Calculated properties

| Crystal | Symmetry | Theory | Result |
|---|---|---|---|
| LMP (LiMnPO₄) | No. 63 | r2SCAN+U | electron effective mass along [100] 0.45 mₑ; electron mass parallel to the b-axis 0.56 mₑ; electron effective mass along [001] 0.61 mₑ |
| Y₃Ag₃ZrTe₈ (yttrium silver zirconium telluride) | No. 166 | r2SCAN+rVV10 | electron mass m* in the basal (ab) plane 0.76 mₑ; electron effective mass along [001] 0.51 mₑ |
| TlSrFeCl₅ (thallium strontium iron chloride) | No. 15 | r2SCAN+U+rVV10 | effective mass m_n* for electrons 5° away from [101̄] 15 mₑ; effective mass m_n* for electrons 11° away from [101] 44 mₑ |
| C₁₆H₁₆N₂O₃ | No. 2 | r2SCAN+rVV10 | conduction-band effective mass 14° off the bc-plane normal 3.1 mₑ; conduction-band effective mass at 15° from the c axis 6.0 mₑ; electron effective mass at 8° from the normal to the ac plane 43 mₑ |
| MgS₂O₆·6H₂O | No. 2 | r2SCAN+rVV10 | electron effective mass at 2° from the a axis 0.87 mₑ; electron effective mass at 3° from the normal to the ac plane 0.96 mₑ; conduction-band effective mass at 5° from the c axis 1.7 mₑ |
| Sr₂Ag(AsO₄)₂ | No. 12 | r²SCAN | electron mass parallel to the b-axis 1.8 mₑ; electron effective mass along [100] 3.5 mₑ |
| CsMo₃O₉ (cesium molybdenum oxide) | No. 12 | r2SCAN+U | electron mass parallel to the b-axis 0.46 mₑ |
| C12H12CdO6 | C2221 | r2SCAN+rVV10 | electron effective mass along [100] 2.0 mₑ; electron effective mass along [001] 2.5 mₑ; electron mass parallel to the b-axis 46 mₑ |